Simulation summary

HfZrTi2Te8 [No. 10], -2.25% uniaxial strain along [100] by r2SCAN+D3(BJ) => density of states within about 0.4 eV of the Fermi energy 0.373 states/eV per atom, ΔE vs. the undeformed cell 3.791 meV per atom, σ_uniaxial (tensile > 0) -1.861 GPa
Mg2Zn3S2Te3 [No. 160] by GGA-PBEsol => average electron effective mass 0.17 m₀